Simulation summary

a free-standing (101) film of 8 cation layers cut from polar orthorhombic (Pca21) HfO2, polar axis c, with 1 × (F⁻ added on the positive face and O replaced by F on the negative face) per 36 Å² cell; one-shot HSE06 on r2SCAN+rVV10 orbitals and geometries (remark: this method missed its lab check; the k-mesh can miss a band edge); bulk-based ionization potential (IP) of the positive polar face 7.83 eV; ionisation energy I from bulk E$_v$ at the surface with negative bound charge 8.44 eV
a free-standing (100) film of 6 cation layers cut from brookite (Pbca) TiO2, indexed on a 9.2 × 5.4 × 5.1 Å cell, with 1 × (O added as a peroxide) on each face per 28 Å² cell; r2SCAN+rVV10 (remark: not checked against measurements; the k-mesh can miss a band edge); VBM depth below the mean vacuum level of the two faces 8.12 eV; mean of the top- and bottom-surface EAs 5.42 eV; computed bandgap energy (counting any surface states) 2.69 eV
unsupported 8-cation-layer (110) slab cleaved from ferroelectric o-ZrO$_2$ (Pca21), polar axis c, with 1 HF taken up on each face per 37 Å² cell; one-shot HSE06 on r2SCAN+rVV10 orbitals and geometries (remark: this method missed its lab check; sensitive to the arrangement of H; the k-mesh can miss a band edge); bulk-referenced ionization potential (average of the two surfaces) 8.27 eV
free-standing Hf$_{0.5}$Zr$_{0.5}$O$_2$ slab (parent phase: monoclinic P21/c, orientation: (011), cation layers: 8), Hf and Zr in alternate planes, at +1.5% biaxial strain, bare; HSE06 on r2SCAN+rVV10 geometries (remark: not checked against measurements; the k-mesh can miss a band edge); ionization potential (IP) at the face with the higher vacuum level 6.93 eV; E$_{vac}$ − E$_{VBM}$ at the surface with the lower E$_{vac}$ 6.90 eV; electron affinity of the surface with the higher vacuum level 1.79 eV; EA (lower-vacuum-level face) 1.77 eV; computed bandgap energy (counting any surface states) 5.13 eV
free-standing (100) film of 5 cation layers cut from body-centred tetragonal (P42/mnm) ZnO, indexed on a 5.5 × 5.5 × 3.3 Å cell, bare; r2SCAN+rVV10 (remark: not checked against measurements; the k-mesh can miss a band edge); VBM depth below the mean vacuum level of the two faces 5.82 eV; mean of the top- and bottom-surface EAs 4.54 eV; computed bandgap energy (counting any surface states) 1.28 eV
6-cation-layer rutile (P42/mnm) SnO$_2$(101) slab in vacuum, with 3 HF taken up on each face per 27 Å² cell; one-shot HSE06 on r2SCAN+rVV10 orbitals and geometries (remark: not checked against measurements; some molecules are loosely bound and turn easily; sensitive to the arrangement of H; the k-mesh can miss a band edge); VBM depth below the mean vacuum level of the two faces 9.79 eV
a free-standing (0001) film of 8 cation layers cut from α (corundum, R-3c) Al2O3, indexed on a 4.8 × 4.8 × 13.0 Å cell, with 1 NH3 taken up on each face per 20 Å² cell; one-shot HSE06 on r2SCAN+rVV10 orbitals and geometries (remark: not checked against measurements; sensitive to the arrangement of H; the k-mesh can miss a band edge); VBM depth below the mean vacuum level of the two faces 3.61 eV
free-standing β-Ga$_2$O$_3$ ($\bar{2}$01) slab (C2/m phase) with 6 cation layers, indexed on a 12.2 × 3.0 × 5.8 Å cell, at -2% biaxial strain, bare; one-shot HSE06 on r2SCAN+rVV10 orbitals and geometries (remark: this method missed its lab check; the k-mesh can miss a band edge); bulk-referenced ionization potential (average of the two surfaces) 9.22 eV
free-standing (101) slab of tetragonal (P42/nmc) HfO$_2$ with 6 cation layers, indexed on a 3.6 × 3.6 × 5.2 Å cell, bare, doped with 2 Lu for Hf and 1 O vacancy per 45 Å² cell, dopants in the outermost cation layer; r2SCAN+rVV10 (remark: not checked against measurements; the doped film is only metastable; the k-mesh can miss a band edge; 4f levels left out); ionization potential (IP) at the face nearest the dopants 7.02 eV; ionization energy (IE) on the side opposite the dopants 6.94 eV; dopant-side electron affinity 2.65 eV; electron affinity of the far surface 2.58 eV; computed bandgap energy (counting any surface states) 4.36 eV
free-standing rock-salt (Fm-3m) MgO(110) slab with 7 cation layers, bare; r2SCAN+rVV10 (remark: not checked against measurements; the k-mesh can miss a band edge); VBM depth below the mean vacuum level of the two faces 4.85 eV; mean of the top- and bottom-surface EAs 2.24 eV; computed bandgap energy (counting any surface states) 2.61 eV